Computed values

1. VAs2 (space group I4/mmm): PBEsol+DMFT largest lasting moment of a d shell in the paramagnet 0.339 μB, largest instantaneous moment of a d shell 1.932 μB, mass enhancement of the quasiparticles 1.295
2. TaW2Co (space group Fm-3m): PBEsol+DMFT (remark: not the ground state) largest lasting moment of a d shell in the paramagnet 0.653 μB, largest instantaneous moment of a d shell 1.589 μB, mass enhancement of the quasiparticles 1.534
3. Mn3Al3SiGe2 (space group Fmm2): PBEsol+DMFT largest lasting moment of a d shell in the paramagnet 0.041 μB, largest instantaneous moment of a d shell 1.790 μB
4. CoAu4Cu3 (space group P3m1): PBEsol+DMFT largest lasting moment of a d shell in the paramagnet 1.662 μB, largest instantaneous moment of a d shell 1.863 μB
5. LaMnGe (space group P4/nmm), -1% uniaxial strain along [001]: PBEsol+DMFT largest lasting moment of a d shell in the paramagnet 2.531 μB, largest instantaneous moment of a d shell 2.996 μB
6. Ag2Cu2O3 (space group I4_1/amd), at 9 GPa: PBEsol+DMFT largest lasting moment of a d shell in the paramagnet 0.809 μB, largest instantaneous moment of a d shell 0.931 μB
7. ordered Ta1.5Nb0.5O3 (space group P-1), -2.4% uniaxial strain along [100]: PBEsol+DMFT largest lasting moment of a d shell in the paramagnet 0.034 μB, largest instantaneous moment of a d shell 1.554 μB
8. CoPt5 (space group P4/mmm): PBEsol+DMFT largest lasting moment of a d shell in the paramagnet 1.384 μB, largest instantaneous moment of a d shell 1.830 μB, mass enhancement of the quasiparticles 1.941
9. La2Rh3Hg (space group R-3m): PBEsol+DMFT largest lasting moment of a d shell in the paramagnet 0.056 μB, largest instantaneous moment of a d shell 1.200 μB, mass enhancement of the quasiparticles 1.111
10. PdNi2In (space group P4/mmm): PBEsol+DMFT largest lasting moment of a d shell in the paramagnet 0.312 μB, largest instantaneous moment of a d shell 1.008 μB, mass enhancement of the quasiparticles 2.216
11. CaV2In4 (space group I4/mmm), on the lattice of CaTi2In4: PBEsol+DMFT largest lasting moment of a d shell in the paramagnet 2.340 μB, largest instantaneous moment of a d shell 2.877 μB
12. SrNbNO2 (space group Ima2), at 5 GPa: PBEsol+DMFT largest lasting moment of a d shell in the paramagnet 0.029 μB, largest instantaneous moment of a d shell 1.468 μB
13. Y2TiIrSi2 (space group P-4m2): PBEsol+DMFT largest lasting moment of a d shell in the paramagnet 0.174 μB, largest instantaneous moment of a d shell 1.591 μB, mass enhancement of the quasiparticles 1.048
14. TcPt3O6 (space group Cmmm), -1.5% biaxial strain in the (010) plane: PBEsol+DMFT largest lasting moment of a d shell in the paramagnet 0.043 μB, largest instantaneous moment of a d shell 1.140 μB, mass enhancement of the quasiparticles 1.021
15. TiOF (space group P4_12_12), on the lattice of VOF: PBEsol+DMFT largest lasting moment of a d shell in the paramagnet 0.967 μB, largest instantaneous moment of a d shell 1.283 μB
16. Ag2CoSnS4 (space group I-4), -0.5% biaxial strain in the (001) plane: PBEsol+DMFT largest lasting moment of a d shell in the paramagnet 2.775 μB, largest instantaneous moment of a d shell 2.831 μB
17. Ta2NbGe3C6 (space group P3m1): PBEsol+DMFT largest lasting moment of a d shell in the paramagnet 0.090 μB, largest instantaneous moment of a d shell 1.606 μB, mass enhancement of the quasiparticles 1.025
18. Ni2Cu3Ag3Al2 (space group Pm): PBEsol+DMFT largest lasting moment of a d shell in the paramagnet 0.409 μB, largest instantaneous moment of a d shell 1.027 μB, mass enhancement of the quasiparticles 1.964
19. SrMnNiGe2 (space group C2): PBEsol+DMFT largest lasting moment of a d shell in the paramagnet 2.315 μB, largest instantaneous moment of a d shell 2.868 μB
20. Ni3Nb2S8 (space group P-3m1): PBEsol+DMFT (remark: not the ground state) largest lasting moment of a d shell in the paramagnet 0.711 μB, largest instantaneous moment of a d shell 1.654 μB, mass enhancement of the quasiparticles 2.193
21. Fe3Al (space group Fm-3m), -0.75% uniaxial strain along [110]: PBEsol+DMFT largest lasting moment of a d shell in the paramagnet 2.192 μB, largest instantaneous moment of a d shell 2.526 μB
22. FePt6Hg (space group P4/mmm): PBEsol+DMFT largest lasting moment of a d shell in the paramagnet 2.846 μB, largest instantaneous moment of a d shell 2.997 μB
23. NbMn2Te6 (space group C2/m), +1.6% biaxial strain in the (010) plane, other dimensions held: PBEsol+DMFT largest lasting moment of a d shell in the paramagnet 2.933 μB, largest instantaneous moment of a d shell 3.224 μB
24. La2Rh2SiGeN2 (space group Imma), at 7.5 GPa: PBEsol+DMFT largest lasting moment of a d shell in the paramagnet 0.032 μB, largest instantaneous moment of a d shell 1.162 μB, mass enhancement of the quasiparticles 1.026